r²SCAN gives V_O (q = 0) (site 6 of 6) in monoclinic WO3 (space group P21/c, monoclinic) (simulation box of 32 atoms) (remark: doubtful: the result may have an error that comes from the set-up or the analysis) an average outward relaxation of the first-neighbor shell around the defect of 0.230 Å.

GGA-PBE gives V_Sb (q = 0) in InSb (simulation box of 32 atoms) an average outward relaxation of the first-neighbor shell around the defect of -0.095 Å and a displacement d_max of the most displaced host atom of 0.706 Å.

r²SCAN predicts that a neutral Si-on-Pd antisite in PtPdSi (space group I-4m2) (24-atom cell) has an average outward relaxation of the first-neighbor shell around the defect of 0.016 Å and a displacement d_max of the most displaced host atom of 0.052 Å.

r²SCAN gives V_O (q = 0) (site 2 of 3) in orthorhombic Ge3SiO8 (space group Immm, orthorhombic) (simulation box of 36 atoms) an average outward relaxation of the first-neighbor shell around the defect of -0.166 Å and a displacement d_max of the most displaced host atom of 0.647 Å.

PBE+D3(BJ) predicts that V_Bi (q = 0) (site 2 of 2) in orthorhombic BiSbTe3 (space group Pmc21, orthorhombic) (simulation box of 40 atoms) has an average outward relaxation of the first-neighbor shell around the defect of -0.259 Å and a displacement d_max of the most displaced host atom of 1.388 Å.

r²SCAN gives V_S (q = 0) (site 1 of 3) in monoclinic Cd2Zn2S3Se (space group Pm, monoclinic) (simulation box of 32 atoms) an average outward relaxation of the first-neighbor shell around the defect of -0.294 Å and a displacement d_max of the most displaced host atom of 0.642 Å.

GGA-PBE gives a neutral As vacancy in In3N2As (space group P63mc) (36-atom cell) an average outward relaxation of the first-neighbor shell around the defect of -0.279 Å and a displacement d_max of the most displaced host atom of 0.397 Å.

GGA-PBEsol predicts that V_Bi (q = 0) (8-fold site) in monoclinic SrRuBi2 (space group C2/m, monoclinic) (simulation box of 32 atoms) has an average outward relaxation of the first-neighbor shell around the defect of -0.081 Å and a displacement d_max of the most displaced host atom of 0.675 Å.

r2SCAN+D3(BJ) predicts that Te_S (q = 0) (next to 3 Sn) in trigonal TiSnS2Te2 (space group P3m1, trigonal) (simulation box of 24 atoms) has an average outward relaxation of the first-neighbor shell around the defect of 0.071 Å and a displacement d_max of the most displaced host atom of 0.091 Å.

r²SCAN gives V_Th (q = 0) in cubic ThNi2 (space group Fd-3m, cubic) (simulation box of 24 atoms) an average outward relaxation of the first-neighbor shell around the defect of -0.089 Å and a displacement d_max of the most displaced host atom of 0.631 Å.

GGA-PBE predicts that V_Cl (q = 0) (next to 6 K) in cubic CsK3Cl4 (space group Pm-3m, cubic) (simulation box of 32 atoms) has an average outward relaxation of the first-neighbor shell around the defect of 0.082 Å and a displacement d_max of the most displaced host atom of 0.082 Å.

PBE+D3(BJ) predicts that S_Se (q = 0) (site 1 of 4) in monoclinic NbW3S4Se4 (space group Pm, monoclinic) (simulation box of 24 atoms) has an average outward relaxation of the first-neighbor shell around the defect of -0.024 Å and a displacement d_max of the most displaced host atom of 0.034 Å.

GGA-PBE gives Fe_Ti (q = 0) in orthorhombic TiFeB2 (space group Pmn21, orthorhombic) (simulation box of 32 atoms) (remark: not the ground state) an average outward relaxation of the first-neighbor shell around the defect of -0.038 Å and a displacement d_max of the most displaced host atom of 0.070 Å.

r²SCAN predicts that a neutral Na vacancy (next to 4 Ag, 1 Se and 4 Te) in Na4Ag4SeSTe2 (space group I4mm) (24-atom cell) has an average outward relaxation of the first-neighbor shell around the defect of -0.006 Å and a displacement d_max of the most displaced host atom of 0.100 Å.

r²SCAN predicts that V_Ag (q = 0) in delafossite AgAlO2 (space group R-3m, rhombohedral) (simulation box of 28 atoms) has an average outward relaxation of the first-neighbor shell around the defect of 0.039 Å and a displacement d_max of the most displaced host atom of 0.048 Å.

GGA-PBEsol predicts that V_Sb (q = 0) in AlSb (simulation box of 32 atoms) has an average outward relaxation of the first-neighbor shell around the defect of -0.366 Å and a displacement d_max of the most displaced host atom of 0.366 Å.

r²SCAN predicts that V_Ge (q = 0) in monoclinic GeSi3C3Sn (space group Cm, monoclinic) (simulation box of 32 atoms) has an average outward relaxation of the first-neighbor shell around the defect of -0.178 Å and a displacement d_max of the most displaced host atom of 0.318 Å.

GGA-PBE gives Sc_In (q = 0) in trigonal YScInN3 (space group P3m1, trigonal) (simulation box of 24 atoms) an average outward relaxation of the first-neighbor shell around the defect of -0.050 Å and a displacement d_max of the most displaced host atom of 0.060 Å.

GGA-PBEsol gives a neutral O vacancy in TiVAl2O6 (space group R-3) (40-atom cell) an average outward relaxation of the first-neighbor shell around the defect of -0.057 Å and a displacement d_max of the most displaced host atom of 0.183 Å.

PBE+D3(BJ) gives V_Se (q = 0) (site 3 of 3) in trigonal InGa3Se3S (space group P3m1, trigonal) (simulation box of 32 atoms) an average outward relaxation of the first-neighbor shell around the defect of -0.181 Å and a displacement d_max of the most displaced host atom of 0.185 Å.

PBE+D3(BJ) gives V_Se (q = 0) (site 6 of 8) in trigonal TaWMo2Se8 (space group P3m1, trigonal) (simulation box of 36 atoms) an average outward relaxation of the first-neighbor shell around the defect of 0.007 Å and a displacement d_max of the most displaced host atom of 0.081 Å.

GGA-PBEsol predicts that V_Y (q = 0) in C14 Mg2Y (space group P63/mmc, hexagonal) (simulation box of 36 atoms) has an average outward relaxation of the first-neighbor shell around the defect of 0.021 Å and a displacement d_max of the most displaced host atom of 0.054 Å.

r2SCAN+rVV10 gives V_W (q = 0) (site 3 of 3) in orthorhombic NbW3Se8 (space group Pmm2, orthorhombic) (simulation box of 24 atoms) an average outward relaxation of the first-neighbor shell around the defect of 0.053 Å and a displacement d_max of the most displaced host atom of 0.158 Å.

GGA-PBEsol gives a neutral O vacancy (site 3 of 3) in HfSn3O8 (space group C2/m) (36-atom cell) an average outward relaxation of the first-neighbor shell around the defect of -0.062 Å and a displacement d_max of the most displaced host atom of 0.313 Å.

GGA-PBE gives V_Si (q = 0) (4-fold site) in rhombohedral GeSi2N4 (space group R3m, rhombohedral) (simulation box of 28 atoms) an average outward relaxation of the first-neighbor shell around the defect of 0.231 Å and a displacement d_max of the most displaced host atom of 0.267 Å.

r²SCAN gives V_O (q = 0) in trigonal Ag5Pb2O6 (space group P-31m, trigonal) (simulation box of 26 atoms) an average outward relaxation of the first-neighbor shell around the defect of -0.227 Å and a displacement d_max of the most displaced host atom of 0.519 Å.

PBE+D3(BJ) gives V_Se (q = 0) in orthorhombic SiSe2 (space group Ibam, orthorhombic) (simulation box of 48 atoms) an average outward relaxation of the first-neighbor shell around the defect of -0.047 Å and a displacement d_max of the most displaced host atom of 0.359 Å.

GGA-PBEsol predicts that a neutral C vacancy (next to 2 Nb, 1 Ta and 3 V) in VTaNbC3 (space group P-1) (24-atom cell) has an average outward relaxation of the first-neighbor shell around the defect of 0.085 Å and a displacement d_max of the most displaced host atom of 0.134 Å.

PBE+D3(BJ) gives V_Ru (q = 0) in tetragonal RuPd4AlI2 (space group I4/mmm, tetragonal) (simulation box of 32 atoms) an average outward relaxation of the first-neighbor shell around the defect of -0.069 Å and a displacement d_max of the most displaced host atom of 0.196 Å.

r²SCAN predicts that In_Al (q = 0) (site 1 of 2) in monoclinic InAlAsBi (space group Pm, monoclinic) (simulation box of 32 atoms) has an average outward relaxation of the first-neighbor shell around the defect of 0.142 Å and a displacement d_max of the most displaced host atom of 0.146 Å.

r²SCAN predicts that Ga_In (q = 0) (site 1 of 2) in triclinic InGaAlSb3 (space group P1, triclinic) (simulation box of 24 atoms) has an average outward relaxation of the first-neighbor shell around the defect of -0.118 Å and a displacement d_max of the most displaced host atom of 0.133 Å.

PBE+D3(BJ) gives Ga_In (q = 0) in trigonal InGa3TeSe3 (space group P3m1, trigonal) (biaxial ε∥ = -0.75%, (0001) plane in the ordered lattice's basis, cell size 32 atoms) an average outward relaxation of the first-neighbor shell around the defect of -0.144 Å and a displacement d_max of the most displaced host atom of 0.174 Å.